First-principles data

crystal	space group	functional	computed SOC-corrected band gap [eV]
Nb4PTe4	Pbam	r2SCAN+rVV10	0.00